First-principles data

At the r2SCAN level, ZnGaNO [Pca2₁] (+3% uniaxial strain along [100]) shows a maximum first-shell Ga–neighbour separation r_max of 1.942 Å and a mean strain normal to the load axis of -0.867 %.
According to r2SCAN, ScGaNb₂O₈ [P-1] (+3% biaxial strain in the (010) plane) has a maximum first-shell Ga–neighbour separation r_max of 2.105 Å and an ε_⊥ (normal to the (010) plane) of -2.761 %.